DFT results

crystal  space group  case  functional  result
VCaO2  C2/m  -  r2SCAN meta-GGA  formation energy -2.68 eV per atom
Zn2AuTi  P4/mmm  -  MACE-MPA-0 (machine-learned potential)  formation energy -0.23 eV per atom
C6H6INO  P2_1  1 GPa  HSE06+D3  calculated band gap 4.27 eV
Ga2Rb2As2O  C2/m  -  HSE06+BSE  binding energy of the lowest direct exciton 0.445 eV
BiCs6SbSe6  R3m  -  TASK  mean electron effective mass 0.82 electron masses
Cu5Rh  P2/m  -  MACE-MPA-0 (machine-learned potential)  lowest optical phonon at the zone centre (negative if imaginary) 82.61 cm⁻¹
LiGe2P3  Cc  -  DFT (PBEsol)  mean electron effective mass 0.23 electron masses
In3Al3N3P2As  P1  -  DFT (PBEsol)  density of states within about 0.4 eV of the Fermi level 0.053 states/eV per atom
La4SiSbSe2  Imma  -  SevenNet-0 (machine-learned potential)  volume 30.6 Å³ per atom
Zr3O  R32  -  DFT (PBEsol)  formation energy -1.50 eV per atom
ZnHgSeTe  C2  P1 ordered phase, 67% dissimilar pairs  HSE06 hybrid DFT  energy relative to the Cc order 6.549 meV/atom
Mn8VW3  P3m1  -  TASK  density of states within about 0.4 eV of the Fermi level 1.239 states/eV per atom